crystal	space group	theory	remark	net moment [μB per atom]
rhombohedral MgGe<sub>2</sub>Se<sub>4</sub>	R3m	r2SCAN+rVV10	-	0.00
hexagonal intermetallic Sm<sub>5</sub>Tl<sub>4</sub>	P6<sub>3</sub>/mcm	r2SCAN meta-GGA	4f moments left out	0.09
orthorhombic rubidium tetrathiophosphate (Rb<sub>3</sub>PS<sub>4</sub>)	Pnma	r2SCAN+rVV10	-	0.00
orthorhombic intermetallic YIrGa	Pnma	r2SCAN meta-GGA	-	0.00